Computed values

Q: What does r2SCAN meta-GGA give for the 12 Zn atoms in amorphous oxide with a metal composition of In:Ga:Zn = 1:4:1 (non-defective cell, melt-quench realization 8) (remark: such values missed their lab check; a learned potential made the glass)?
A: The mean size of the quadrupole coupling C_Q of ⁶⁷Zn (over all) is 24.5 MHz, the mean size of the quadrupole coupling C_Q of ⁶⁷Zn (over the 8 bonded to 4 O) is 23.5 MHz and the mean size of the quadrupole coupling C_Q of ⁶⁷Zn (over the 4 bonded to 5 O) is 26.5 MHz.